1. trigonal Nb6SnS8 (P-3), I_{S} defect (6-fold site), site fraction 1/16: DFT-PBEsol density of states within about 0.4 eV of the Fermi energy 0.351 states/eV per atom